- Cs2HfI3Cl3 (space group Fmm2): PBEsol formation energy -1.78 eV/atom
- AuAlS2 (space group I-42d): MS2 (remark: doubtful: it includes the strain energy of another functional's geometry) formation energy -0.60 eV/atom
- ordered Sr0.25Ba0.75Au (space group P3m1): PBEsol formation energy -0.58 eV/atom
- NbSn2Se4Te2 (space group P3m1): rev-vdW-DF2 formation energy -0.23 eV/atom
- Zn2Pd6B (space group Fm-3m): LDA (remark: doubtful: it includes the strain energy of another functional's geometry) formation energy -0.45 eV/atom
- In2Te5(II) (space group C2/c): rev-vdW-DF2 (remark: doubtful: it includes the strain energy of another functional's geometry) formation energy -0.19 eV/atom; vs experimental value: In2Te5 (phase not stated): formation enthalpy = -175.3 kJ/mol (298.15 K)
- CuAlSSe (space group Pc), P1 order with 50% unlike pairs: SevenNet-l3i5+D3(BJ) (machine-learned potential) formation energy -0.73 eV/atom
- VRh6In (space group P4/mmm): r²SCAN+rVV10 formation energy -0.33 eV/atom
- SnPb3S2SeTe (space group I4mm): revTPSS (remark: doubtful: it includes the strain energy of another functional's geometry) formation energy -0.46 eV/atom
- TiIrNi2Ge2 (space group P4mm): HSE06 formation energy -0.39 eV/atom
- ordered ZnSe0.25S0.25Te0.5 (space group Ama2): HSE06 formation energy -0.72 eV/atom
- Ba2CuO2ClBr (space group I4mm): r2SCAN formation energy -2.29 eV/atom